DFT results

According to HSE06-D3(BJ)//r²SCAN+rVV10, the reaction O-[C8H11O2Si]* + HfCp(NMe2)3 → O-Hf(C5H5)(NMe2)2* + [C8H11O2Si]NMe2* (HfCp(NMe2)3 = (cyclopentadienyl)tris(dimethylamido)hafnium) at a full inhibitor layer of trimethoxy(phenyl)silane (bound by SiPh(OMe)3 + H* → SiC8H11O2* + CH4O; 2.5 per nm²), less one molecule per cell, on amorphous HfO2 surface with an OH density of 6.7 nm⁻² (A = 1.19 nm² per cell) (remark: not checked against measurements; a spectator ligand has slipped on or left its metal; one patch of a glass that a learned potential made; other bonds change too; the reference layer relaxed to a lower form) has a reaction energy (from the separated reactants to the adsorbed products) of 0.82 eV.